Computed values

With PET-OMat-S (machine-learned potential), we obtain for AuAg6 (R-3) a lowest optical phonon at the zone centre (negative if imaginary) of 72.45 cm⁻¹.
With HSE06, we obtain for CdBr₂ (P4̄m2) a computed band gap of 3.4 eV. As measured, CdBr2 (R-3m) has a band gap of 4.5 eV.
Calculations on C40 NbSi₂(0001) surface (film 4.4 angstroms in thickness) with PET-OMat-S (machine-learned potential) (remark: doubtful) yield a surface energy of 1.9 J/m2.
With PBEsol, we obtain for HfSn2GeO8 (Immm) a mean electron effective mass of 0.26 m_e.